As substituting for Se in Ag2Se (space group P212121) (1 in 8) was studied in SevenNet-0 (machine-learned potential), where its substitution energy equals 0.52 eV. Within PBE, carbon at the nitrogen position (C_N) (site 3 of 8) in Ge₃Si₃N₈ (space group Pm) (sublattice concentration 1/16) (remark: doubtful: it includes the strain energy of another functional's geometry) is found to have a substitution energy of 3.11 eV.